HSE06 + spin-orbit coupling gives conduction electrons in trigonal PtSeS (space group P3m1) a Seebeck coefficient α for a doping density of 1e+18/cm³ at room temperature of -520 μV K⁻¹, a Seebeck coefficient α for a doping density of 1e+19/cm³ at room temperature of -326 μV K⁻¹, a Seebeck coefficient α for a doping density of 1e+20/cm³ at room temperature of -160 μV K⁻¹ and a Seebeck coefficient α for a doping density of 1e+21/cm³ at room temperature of -82 μV K⁻¹.
HSE06 + spin-orbit coupling predicts that conduction electrons in orthorhombic SrCaSn (space group Pnma) has a Seebeck coefficient α for a doping density of 1e+18/cm³ at 600 K of -489 μV K⁻¹, a Seebeck coefficient α for a doping density of 1e+19/cm³ at 600 K of -303 μV K⁻¹, a Seebeck coefficient α for a doping density of 1e+20/cm³ at 600 K of -163 μV K⁻¹ and a Seebeck coefficient α for a doping density of 1e+21/cm³ at 600 K of -76 μV K⁻¹.
DFT-r2SCAN predicts that scheelite-type BaMoO4 (space group I41/a) has a dE_g/dT at room temperature of -1.50 meV/K, a zero-point renormalization of the band gap of -684 meV, a band-gap renormalisation ΔE$_{g}$ at room temperature of -971 meV, a change in band gap from 0 to 300 K of -287 meV and a directionally averaged high-frequency permittivity of 3.40.
DFT-r2SCAN gives orthorhombic Dy(SeO$_{3}$)Cl (space group Pnma) (temperature: 600 K) a cubic force at classical thermal amplitudes (% of harmonic) of 22, a four-phonon percentage of the total scattering rate of heat-carrying phonons of 33 and a wave-like tunneling share of κ$_{L}$ in percent of 30.
r2SCAN + spin-orbit coupling gives hole transport in orthorhombic Ag$_{5}$PTe$_{2}$S$_{4}$ (space group Amm2) (remark: The undoped crystal's own electrons and holes change the coefficient by 10 μV/K or more up to 10²⁰ per cm³ at 300 K, up to 10²¹ at 600 K and up to 10²¹ at 900 K, and the second set's often at heavier doping and lower temperature too. Those values, of which some even have their sign reversed, hang on the overlap, and on giving electrons and holes the same relaxation time. r2SCAN can close a real gap. HSE06 gives these bands a gap of 0.16 eV) a Seebeck coefficient α for a doping density of 1e+18/cm³ at room temperature of -133 μV K⁻¹, a Seebeck coefficient α for a doping density of 1e+19/cm³ at room temperature of -129 μV K⁻¹, a Seebeck coefficient α for a doping density of 1e+20/cm³ at room temperature of 27 μV K⁻¹ and a Seebeck coefficient α for a doping density of 1e+21/cm³ at room temperature of 85 μV K⁻¹.
r2SCAN and r2SCAN+rVV10 predicts that tetragonal CuAuAl$_{2}$Te$_{4}$ (space group I$\bar{4}$) (remark: signs depend on the cell's orientation) has a Pockels tensor component r$_{41}$ (electronic part) of 2.83 pm/V, a Pockels tensor component r$_{63}$ (electronic part) of 2.77 pm/V, a Pockels tensor component r$_{13}$ (electronic part) of 0.16 pm/V and a Pockels tensor component r$_{51}$ (electronic part) of 0.16 pm/V.
DFT-r2SCAN predicts that NaBeSb (space group P63/mmc) (at 600 K) has a Λ$_{median}$ of heat-carrying phonons of 13 nm, a thermal-conductivity-weighted median phonon group velocity of 2.6 km/s and a median τ$_{ph}$ (heat carriers) of 4.6 ps.
r2SCAN and r2SCAN+rVV10 gives monoclinic CuCdAlTe$_{3}$ (space group Cm) (remark: signs depend on the cell's orientation) an ionic Pockels coefficient r11 of -0.19 pm/V, an ionic Pockels coefficient r33 of 0.22 pm/V, an ionic Pockels coefficient r31 of 0.57 pm/V, an ionic Pockels coefficient r53 of 0.38 pm/V, an ionic Pockels coefficient r21 of 0.13 pm/V and an ionic Pockels coefficient r42 of -0.51 pm/V.
DFT-r2SCAN predicts that monoclinic InV$_{3}$O$_{9}$ (space group C2/c) has a nearest-neighbour bond length d(V–O) of 1.65 Å and a nearest-neighbour bond length d(In–O) of 2.13 Å.
DFT-r2SCAN gives orthorhombic ZnMnInS$_{4}$ (space group Imma) (temperature: 600 K) a frequency below which phonons contribute 50% of κ$_{L}$ in 100 nm grains of 51 1/cm and a frequency below which phonons contribute 90% of κ$_{L}$ in 100 nm grains of 161 1/cm.
HSE06 + spin-orbit coupling gives conduction electrons in monoclinic Rb$_{2}$Cr$_{2}$O$_{7}$ (rubidium dichromate) (space group C2/c) (remark: The electrons are so heavy that they may hop rather than move in bands, which the calculation assumes) a Seebeck coefficient α for a doping density of 1e+18/cm³ at 900 K of -854 μV K⁻¹, a Seebeck coefficient α for a doping density of 1e+19/cm³ at 900 K of -655 μV K⁻¹, a Seebeck coefficient α for a doping density of 1e+20/cm³ at 900 K of -456 μV K⁻¹ and a Seebeck coefficient α for a doping density of 1e+21/cm³ at 900 K of -257 μV K⁻¹.
r2SCAN + spin-orbit coupling predicts that holes in SrGa2O4 (space group P21/c) (remark: The holes are so heavy that they may hop rather than move in bands, which the calculation assumes) has a Seebeck coefficient α for a doping density of 1e+18/cm³ at 600 K of 744 μV K⁻¹, a Seebeck coefficient α for a doping density of 1e+19/cm³ at 600 K of 545 μV K⁻¹, a Seebeck coefficient α for a doping density of 1e+20/cm³ at 600 K of 345 μV K⁻¹ and a Seebeck coefficient α for a doping density of 1e+21/cm³ at 600 K of 132 μV K⁻¹.